Relaxed structures from a DFT study of an ordered monolayer of the carboxylic acid C9H18O2 (R-COOH → RCOO* + ½ H2, R = octyl) on bare TiC(100)

They can include metastable forms, forms that only their symmetry keeps from distorting, and reference structures, such as a clean host or a free molecule. Many lattices were held, and may come from another functional. Learned potentials proposed many of the starting structures, and made any amorphous part.

A slab (17 C, 17 H, 2 O and 8 Ti atoms), relaxed in rev-vdW-DF2 with the first 8 atoms held:
44
Lattice="-0.8474 4.2368 0 -4.2368 -0.8474 0 0 0 36" pbc="T T F"
Ti -2.118 -0.424 1
C 0 0 1
C -2.542 1.695 1
Ti -0.424 2.118 1
C -2.118 -0.424 3.16
Ti 0 0 3.16
Ti -2.542 1.695 3.16
C -0.424 2.118 3.16
C -4.231 -0.838 5.306
Ti -2.124 -0.42 5.331
Ti -4.652 1.265 5.333
C -2.548 1.687 5.308
C -0.467 2.149 7.436
C -2.931 3.794 7.438
Ti -2.533 1.697 7.536
Ti -5.081 3.381 7.532
O -4.07 -0.475 9.535
O -2.838 1.421 9.572
C -3.625 0.576 10.115
H -0.923 2.227 11.216
C -4.209 0.869 11.473
H -0.261 0.756 11.932
H -3.125 2.679 11.954
C -3.413 1.732 12.446
H -2.474 1.22 12.722
H -0.93 3.379 13.425
C -4.234 2.008 13.707
H -4.559 1.04 14.141
H -2.341 -0.451 14.374
C -3.512 2.81 14.788
H -2.586 2.282 15.082
H -0.216 0.194 15.729
C -4.379 3.045 16.025
H -4.718 2.065 16.418
H -2.495 0.562 16.761
C -2.835 -0.42 17.146
H -2.766 3.277 17.449
H -0.399 1.192 18.058
C -3.727 -0.202 18.368
H -4.925 3.052 18.737
H -2.698 1.548 19.175
C -3.042 0.554 19.507
H -2.162 0.005 19.879
H -3.728 0.705 20.357

A slab (17 C, 17 H, 2 O and 8 Ti atoms), relaxed in rev-vdW-DF2 with the first 8 atoms held:
44
Lattice="-0.8474 4.2368 0 -4.2368 -0.8474 0 0 0 36" pbc="T T F"
Ti -2.118 -0.424 1
C 0 0 1
C -2.542 1.695 1
Ti -0.424 2.118 1
C -2.118 -0.424 3.16
Ti 0 0 3.16
Ti -2.542 1.695 3.16
C -0.424 2.118 3.16
C -2.537 1.703 5.309
Ti -0.429 2.122 5.331
Ti -2.958 3.808 5.333
C -0.853 4.228 5.306
C -2.162 -0.395 7.437
C -4.629 1.248 7.438
Ti -2.539 1.688 7.538
Ti -5.075 3.39 7.531
O -1.125 3.943 9.537
O -2.401 2.078 9.574
C -1.923 3.128 10.117
H -2.407 -0.004 11.223
C -2.415 3.554 11.477
H -0.792 -0.045 11.933
H -3.662 1.853 11.962
C -2.899 2.486 12.452
H -2.063 1.819 12.727
H -3.47 -0.447 13.432
C -3.47 3.137 13.714
H -2.705 3.815 14.144
H -4.697 1.481 14.387
C -3.924 2.161 14.798
H -3.075 1.515 15.091
H -0.247 0.117 15.739
C -4.476 2.87 16.035
H -3.706 3.565 16.426
H -1.45 2.08 16.774
C -0.678 2.777 17.158
H -4.06 1.296 17.462
H -1.236 -0.097 18.067
C -1.227 3.515 18.379
H -4.696 3.373 18.75
H -2.438 1.885 19.183
C -1.66 2.592 19.518
H -0.812 1.997 19.895
H -2.071 3.164 20.365

A slab (17 C, 17 H, 2 O and 8 Ti atoms), relaxed in rev-vdW-DF2 with the first 8 atoms held:
44
Lattice="-0.8474 4.2368 0 -4.2368 -0.8474 0 0 0 36" pbc="T T F"
Ti -2.118 -0.424 1
C 0 0 1
C -2.542 1.695 1
Ti -0.424 2.118 1
C -2.118 -0.424 3.16
Ti 0 0 3.16
Ti -2.542 1.695 3.16
C -0.424 2.118 3.16
Ti -4.658 1.277 5.331
C -2.55 1.701 5.308
C -5.075 3.384 5.307
Ti -2.972 3.805 5.333
C -2.088 -0.378 7.436
C -0.443 2.086 7.438
Ti -2.542 1.685 7.535
Ti -0.856 4.232 7.534
O -4.703 3.239 9.543
O -2.811 2.007 9.566
C -3.625 2.832 10.1
H -1.869 0.188 10.958
C -3.232 3.536 11.373
H -1.675 2.106 11.837
H -3.3 -0.317 11.852
C -2.317 2.827 12.372
H -1.631 3.576 12.805
H -3.699 1.332 13.144
C -3.065 2.154 13.525
H -3.766 2.89 13.967
H -1.46 0.87 14.22
C -2.143 1.639 14.63
H -1.493 2.47 14.966
H -3.522 0.221 15.516
C -2.888 1.069 15.837
H -3.588 1.837 16.225
H -1.271 -0.159 16.59
C -1.967 0.616 16.969
H -1.329 1.464 17.282
H -4.198 3.457 17.864
C -2.719 0.069 18.183
H -3.418 0.844 18.552
H -1.951 3.078 18.992
C -2.653 3.861 19.326
H -1.205 0.466 19.708
H -3.233 3.452 20.168

A slab (38 C, 34 H, 4 O and 20 Ti atoms), relaxed in rev-vdW-DF2 with the first 20 atoms held:
96
Lattice="0 11.0156 0 -4.2368 -0.8474 0 0 0 36" pbc="T T F"
Ti -2.118 -0.424 1
C 0 0 1
C -2.542 1.695 1
Ti -0.424 2.118 1
Ti -2.966 3.813 1
C -0.847 4.237 1
C -3.39 5.931 1
Ti -1.271 6.355 1
Ti -3.813 8.05 1
C -1.695 8.474 1
C -2.118 -0.424 3.16
Ti 0 0 3.16
Ti -2.542 1.695 3.16
C -0.424 2.118 3.16
C -2.966 3.813 3.16
Ti -0.847 4.237 3.16
Ti -3.39 5.931 3.16
C -1.271 6.355 3.16
C -3.813 8.05 3.16
Ti -1.695 8.474 3.16
C -2.535 1.703 5.306
Ti -0.427 2.125 5.333
Ti -2.958 3.796 5.321
C -0.853 4.228 5.301
C -3.391 5.931 5.304
Ti -1.273 6.355 5.306
Ti -3.812 8.069 5.323
C -1.703 8.48 5.303
C -4.227 10.163 5.306
Ti -2.12 10.583 5.333
C -2.087 -0.382 7.442
C -0.381 2.094 7.441
C -3.014 3.855 7.444
Ti -3.4 5.929 7.376
C -3.842 7.994 7.445
Ti -4.228 -0.835 7.529
Ti -2.528 1.686 7.53
Ti -0.853 4.251 7.54
C -1.278 6.354 7.471
Ti -1.694 8.458 7.544
O -3.903 9.931 9.54
O -2.34 2.046 9.551
O -1.108 3.94 9.561
O -2.043 8.652 9.572
C -1.777 3.022 10.147
C -3.008 9.261 10.149
H -3.754 4.345 11.404
C -1.961 3.14 11.639
H -2.288 5.285 11.748
C -3.126 9.131 11.653
H -0.68 0.151 11.813
H -3.612 8.151 11.833
H -2.435 2.214 12.001
C -2.828 4.356 12.011
H -3.431 0.2 12.11
H -0.969 3.229 12.116
H -2.11 9.052 12.078
C -3.933 -0.767 12.309
H -0.665 6.493 13.345
C -3.179 4.336 13.499
H -3.74 3.406 13.722
H -3.409 6.462 13.843
C -4.115 10.052 13.813
H -1.653 1.11 13.945
C -3.998 5.534 13.978
H -0.393 9.935 13.998
H -2.247 4.271 14.096
H -0.151 1.976 14.291
H -3.125 9.969 14.306
C -0.677 1.015 14.461
C -0.176 6.244 15.446
H -1.824 7.652 15.384
H -0.804 5.338 15.56
H -0.291 8.351 15.926
C -0.927 0.833 15.957
H -2.67 2.115 16.024
C -0.929 7.45 16.007
H -1.475 -0.114 16.122
H -3.51 5.215 16.061
H -1.155 2.934 16.424
H -4.195 -0.123 16.485
C -1.715 1.989 16.574
H -2.987 8.715 17.433
H -2.005 6.364 17.535
C -1.36 7.26 17.464
C -2.097 8.47 18.037
H -1.447 9.361 18.049
C -2.013 1.811 18.063
H -3.729 3.157 18.128
H -0.467 7.042 18.08
H -2.596 0.881 18.208
H -1.063 1.663 18.61
H -2.187 3.925 18.571
C -2.774 2.996 18.658
H -2.434 8.289 19.07
H -3.004 2.843 19.724

A slab (38 C, 34 H, 4 O and 20 Ti atoms), relaxed in rev-vdW-DF2 with the first 20 atoms held:
96
Lattice="5.9315 3.3894 0 -3.3894 5.9315 0 0 0 36" pbc="T T F"
C 0 0 1
Ti -0.424 2.118 1
C 1.695 2.542 1
Ti 3.813 2.966 1
C -0.847 4.237 1
Ti 1.271 4.66 1
C 3.389 5.084 1
Ti -1.271 6.355 1
C 0.847 6.779 1
Ti 2.966 7.202 1
Ti 0 0 3.16
C -0.424 2.118 3.16
Ti 1.695 2.542 3.16
C 3.813 2.966 3.16
Ti -0.847 4.237 3.16
C 1.271 4.66 3.16
Ti 3.389 5.084 3.16
C -1.271 6.355 3.16
Ti 0.847 6.779 3.16
C 2.966 7.202 3.16
Ti -0.443 2.112 5.321
C 1.694 2.543 5.294
Ti 3.832 2.973 5.32
C 5.922 3.386 5.303
C -0.851 4.246 5.305
Ti 1.265 4.679 5.321
C 3.399 5.088 5.308
Ti -1.264 6.336 5.32
C 0.851 6.77 5.305
Ti 2.966 7.202 5.34
C -0.398 2.153 7.44
Ti 1.694 2.543 7.358
C 3.786 2.928 7.433
C 1.306 4.635 7.434
C -1.307 6.384 7.439
Ti 0.011 0.012 7.533
Ti -0.84 4.23 7.545
Ti 0.838 6.788 7.541
C 2.972 7.198 7.494
Ti 3.384 5.077 7.553
O 5.596 3.597 9.532
O -0.551 4.529 9.565
O 3.659 4.754 9.595
O 0.633 6.453 9.563
C 4.575 4.053 10.144
C 0.128 5.435 10.15
H 1.175 3.285 11.406
H 2.322 7.899 11.434
C 4.42 3.678 11.601
C 0.39 5.287 11.631
H 3.453 3.143 11.673
H 1.316 5.842 11.852
H -0.48 3.34 12.021
C 0.505 3.834 12.095
H -2.827 5.924 12.134
C 2.162 8.736 12.136
H 4.293 4.605 12.192
H -0.428 5.799 12.175
H 1.892 1.768 13.308
H 3.14 6.452 13.322
C 1.051 3.747 13.519
H 0.922 7.648 13.535
C 1.883 8.198 13.537
H 2.019 4.282 13.568
H 0.277 1.79 14.03
C 1.248 2.319 14.022
C 2.988 7.275 14.049
H -1.987 4.441 14.081
H 5.139 3.105 14.249
H 0.372 4.286 14.21
H 3.967 4.948 15.25
H -0.667 6.215 15.236
C 1.874 2.265 15.415
H 2.846 2.795 15.397
H 1.742 6.121 15.389
C 2.692 6.688 15.428
C -1.306 6.779 15.944
H -1.18 2.96 15.991
C 3.801 5.782 15.961
H -2.278 6.249 15.966
H 1.233 2.825 16.123
H 2.524 7.514 16.147
H 4.888 3.529 17.226
H 0.093 4.704 17.191
H 2.585 4.602 17.302
C 3.506 5.212 17.348
C -0.672 6.739 17.335
H 0.314 7.236 17.298
C 4.655 4.371 17.901
C -0.516 5.319 17.875
H 2.101 1.406 18.032
H -0.36 1.586 18.005
H -1.497 4.826 17.979
H 3.286 6.044 18.043
H 4.415 3.948 18.889
H -0.025 5.306 18.861

A slab (38 C, 34 H, 4 O and 20 Ti atoms), relaxed in rev-vdW-DF2 with the first 20 atoms held:
96
Lattice="0 11.0156 0 -4.2368 -0.8474 0 0 0 36" pbc="T T F"
Ti -2.118 -0.424 1
C 0 0 1
C -2.542 1.695 1
Ti -0.424 2.118 1
Ti -2.966 3.813 1
C -0.847 4.237 1
C -3.39 5.931 1
Ti -1.271 6.355 1
Ti -3.813 8.05 1
C -1.695 8.474 1
C -2.118 -0.424 3.16
Ti 0 0 3.16
Ti -2.542 1.695 3.16
C -0.424 2.118 3.16
C -2.966 3.813 3.16
Ti -0.847 4.237 3.16
Ti -3.39 5.931 3.16
C -1.271 6.355 3.16
C -3.813 8.05 3.16
Ti -1.695 8.474 3.16
C -2.538 1.7 5.31
Ti -0.431 2.123 5.336
Ti -2.959 3.795 5.32
C -0.854 4.227 5.299
C -3.389 5.932 5.301
Ti -1.271 6.357 5.303
Ti -3.82 8.068 5.322
C -1.689 8.484 5.303
Ti -2.111 10.587 5.336
C -0.004 11.009 5.309
C -2.153 -0.397 7.448
C -0.391 2.089 7.448
C -3.012 3.854 7.437
Ti -3.389 5.931 7.371
C -3.766 8.007 7.441
Ti -4.233 -0.84 7.533
Ti -2.546 1.688 7.541
Ti -0.855 4.253 7.529
C -1.271 6.355 7.465
Ti -1.687 8.458 7.542
O -1.117 3.951 9.532
O -0.18 10.635 9.539
O -2.368 2.072 9.575
O -1.413 8.745 9.574
C -1.789 3.054 10.145
C -0.717 9.652 10.145
C -1.877 3.178 11.649
C -0.452 9.522 11.631
H -1.179 5.219 11.656
H -3.751 8.086 11.712
H -3.808 -0.383 11.75
H -2.931 5.067 11.842
H -2.722 2.566 12.005
H -0.955 2.713 12.049
H -1.249 8.909 12.085
C -1.965 4.623 12.151
H -1.255 0.393 12.278
C -0.29 10.871 12.328
C -1.8 4.705 13.668
H -0.991 6.71 13.668
H -3.228 0.904 13.814
H -3.101 9.395 13.836
C -4.071 9.93 13.784
H -0.858 4.193 13.95
H -2.726 6.639 14.021
H -2.613 4.141 14.169
C -1.76 6.132 14.217
C -3.928 0.297 14.423
H -0.667 1.666 14.376
H -0.552 10.171 14.37
C -1.449 6.17 15.714
H -0.575 8.149 15.726
H -2.472 -0.251 15.931
C -3.442 0.28 15.872
H -2.569 2.259 15.855
H -0.498 5.629 15.894
H -2.292 8.117 16.156
H -2.228 5.607 16.265
C -1.335 7.578 16.296
H -0.02 3.067 16.382
H -4.152 -0.306 16.489
C -3.291 1.681 16.465
C -0.957 7.585 17.779
H -0.054 9.569 17.813
C -2.834 1.688 17.924
H -1.922 3.67 17.911
H -0.005 7.037 17.91
H -1.876 1.141 18.007
H -1.772 9.548 18.275
H -3.62 3.658 18.441
H -1.716 7.018 18.351
C -0.822 8.994 18.356
H -3.563 1.124 18.536
C -2.67 3.1 18.488
H -0.535 8.974 19.42
H -2.342 3.085 19.539

A slab (21 C, 17 H, 2 O and 12 Ti atoms), relaxed in rev-vdW-DF2 with the first 12 atoms held:
52
Lattice="-3.3894 5.9315 0 -4.2368 -0.8474 0 0 0 36" pbc="T T F"
Ti -2.118 -0.424 1
C 0 0 1
Ti -4.66 1.271 1
C -2.542 1.695 1
C -5.084 3.389 1
Ti -2.966 3.813 1
C -2.118 -0.424 3.16
Ti 0 0 3.16
C -4.66 1.271 3.16
Ti -2.542 1.695 3.16
Ti -5.084 3.389 3.16
C -2.966 3.813 3.16
Ti -4.66 1.27 5.303
C -2.542 1.696 5.304
C -5.08 3.398 5.307
Ti -2.973 3.829 5.326
Ti -5.5 5.491 5.325
C -3.395 5.922 5.305
C -2.163 -0.385 7.446
Ti -2.542 1.697 7.376
Ti -4.24 -0.831 7.535
C -4.66 1.276 7.481
Ti -5.076 3.37 7.54
C -2.929 3.774 7.451
O -3.654 5.633 9.55
O -4.914 3.758 9.566
C -4.379 4.761 10.142
H -3.037 0.268 11.107
H -1.558 1.213 11.37
C -4.685 5.004 11.598
C -2.14 0.352 11.749
H -5.224 4.132 11.998
H -3.737 5.115 12.154
H -4.257 1.853 12.732
H -2.765 2.743 13.06
C -2.558 0.595 13.198
C -3.369 1.875 13.393
H -3.149 -0.27 13.561
H -1.656 0.632 13.841
H -5.498 3.37 14.44
C -3.808 2.078 14.845
H -3.994 4.235 14.774
C -4.6 3.362 15.087
H -4.42 1.211 15.163
H -2.915 2.072 15.5
H -6.726 4.858 16.161
H -1.823 -0.217 16.531
C -5.028 3.54 16.545
C -5.817 4.827 16.785
H -5.636 2.667 16.851
H -4.13 3.527 17.191
H -6.129 4.925 17.837

A slab (21 C, 17 H, 2 O and 12 Ti atoms), relaxed in rev-vdW-DF2 with the first 12 atoms held:
52
Lattice="-3.3894 5.9315 0 -4.2368 -0.8474 0 0 0 36" pbc="T T F"
Ti -2.118 -0.424 1
C 0 0 1
Ti -4.66 1.271 1
C -2.542 1.695 1
C -5.084 3.389 1
Ti -2.966 3.813 1
C -2.118 -0.424 3.16
Ti 0 0 3.16
C -4.66 1.271 3.16
Ti -2.542 1.695 3.16
Ti -5.084 3.389 3.16
C -2.966 3.813 3.16
C -0.001 0 5.304
Ti -4.669 1.288 5.325
C -2.537 1.705 5.305
C -5.088 3.381 5.308
Ti -2.959 3.797 5.326
Ti -5.508 5.506 5.303
Ti -0.002 -0.001 7.374
C -4.615 1.234 7.443
Ti -2.54 1.682 7.534
Ti -5.094 3.409 7.547
C -3 3.856 7.453
C -5.507 5.502 7.482
O -2.265 1.994 9.537
O -5.218 3.001 9.582
C -5.717 1.963 10.13
H -4.457 -0.297 11.042
H -1.927 0.482 11.483
C -5.322 1.622 11.551
C -0.967 0.956 11.754
H -4.378 2.144 11.776
H -1.85 2.885 12.235
H -3.32 4.503 12.649
H -5.013 4.604 13.136
C -0.58 0.562 13.178
H -3.809 0.106 13.419
C -4 4.979 13.382
H -1.273 1.042 13.898
H -3.049 2.515 14.296
H -4.741 2.684 14.775
C -3.627 4.542 14.798
C -3.716 3.032 15.015
H -6.838 4.039 15.034
H -4.289 5.051 15.526
H -2.773 0.558 15.936
C -3.352 2.601 16.436
H -4.46 0.72 16.463
C -3.436 1.089 16.64
H -2.331 2.955 16.67
H -4.021 3.113 17.152
H -3.144 0.796 17.661

A slab (21 C, 17 H, 2 O and 12 Ti atoms), relaxed in rev-vdW-DF2 with the first 12 atoms held:
52
Lattice="-3.3894 5.9315 0 -4.2368 -0.8474 0 0 0 36" pbc="T T F"
Ti -2.118 -0.424 1
C 0 0 1
Ti -4.66 1.271 1
C -2.542 1.695 1
C -5.084 3.389 1
Ti -2.966 3.813 1
C -2.118 -0.424 3.16
Ti 0 0 3.16
C -4.66 1.271 3.16
Ti -2.542 1.695 3.16
Ti -5.084 3.389 3.16
C -2.966 3.813 3.16
C -4.232 -0.838 5.308
Ti -2.126 -0.407 5.327
Ti -4.653 1.254 5.326
C -2.547 1.685 5.305
C -5.085 3.389 5.304
Ti -2.966 3.814 5.303
Ti -5.085 3.388 7.375
C -5.461 5.468 7.446
C -4.698 1.309 7.451
Ti -2.552 1.715 7.536
C -2.965 3.807 7.478
Ti -3.386 5.917 7.543
O -2.712 1.326 9.546
O -3.943 -0.566 9.569
C -3.181 0.295 10.131
H -5.314 5.169 11.394
C -2.715 0.004 11.538
H -1.462 1.75 11.619
H -3.801 2.574 12.014
H -3.528 -0.495 12.09
C -2.143 1.203 12.292
C -3.199 2.16 12.846
H -6.194 3.077 12.993
H -1.529 0.83 13.131
H -3.902 1.593 13.486
H -4.324 4.59 13.625
C -2.585 3.302 13.658
H -1.895 2.878 14.415
C -3.614 4.18 14.369
H -6.675 5.148 14.482
H -4.221 3.551 15.046
C -7.232 4.482 15.168
H -1.422 0.566 15.265
H -6.478 4.074 15.868
C -0.631 0.218 15.953
H -3.77 1.259 15.968
C -4.268 0.576 16.677
H -4.528 5.492 16.682
H -5.044 1.152 17.208
H -3.514 0.265 17.419
